DFT results

tetragonal Tb2O2S (I4/mmm) | r2SCAN | net moment 2.40 μB/atom
orthorhombic Ca2GeO4 (Ama2) | HSE06+BSE | refractive index at 589 nm with excitons 1.928
rhombohedral ordered ScAs0.5Sb0.5 (R-3m) | SCAN | density of states within about 0.2 eV of the Fermi level 0.160 states/eV per atom | mean Fermi velocity 6.708 10⁵ m/s
Mg2ZnO3 (P-3m1) | PBEsol | elastic constant C33 330.9 GPa | elastic constant C44 81.56 GPa | Poisson's ratio (Hill average) 0.259 | longitudinal speed of sound in a polycrystal 7.947 km/s | transverse speed of sound in a polycrystal 4.534 km/s | elastic Debye temperature 709.0 K
cubic Zr-Cu-Ni-Sn compound Zr4Cu3Ni5Sn4 (P-43m) | PET-OMat-S (machine-learned potential) | energy of formation -0.41 eV/atom
trigonal copper titanium fluoride (CuTiF6) (P-31c) | PBEsol | calculated band gap 0.00 eV
ScGaAl2N4 (C2/m) | HSE06 | volume 9.3 Å³/atom
monoclinic V-Nb compound V9Nb2 (C2/m) | BEEF-vdW | density of states within about 0.4 eV of the Fermi level 1.615 states/eV per atom
MgVPO6 (Cm) | PBEsol | energy of formation -2.41 eV/atom
tetragonal ordered Ga0.5Al0.5Sb (P-4m2), P-4m2 order with 22% unlike pairs | PET-OMAD-S+D3(BJ) (machine-learned potential) | energy of formation -0.05 eV/atom
tetragonal Ta-Pt-Ga compound TaPt6Ga (P4/mmm) | r2SCAN | bulk modulus 253 GPa
Ni3Si (Pm-3m), +2% biaxial strain in the (110) plane | AM05 | volume 10.6 Å³/atom